DFT results

crystal; system; functional; remark; binding energy Eb of the titanium 2p3/2 level with respect to the vacuum level of the surface without adsorbates (calibrated to one measured line) [eV]
hydroxyl-covered anatase TiO2(001) with a terminal OH density of 4.7 × 10¹⁴ cm⁻²; Ti atom (bonded to 4 Cl, and to O of the surface) of intact adsorbed TiCl4, at a coverage of 0.78/nm²; PBEsol ΔSCF on r²SCAN+rVV10 geometries; "its lab check passed, but had no case like this; the real surface's full reconstruction is left out; its calibration, in a metal, may not carry over; a bond of the surface opens; less sure, as electrons probably drifted into a level that the hole pulls down; less sure for a transition metal in a compound"; 463.15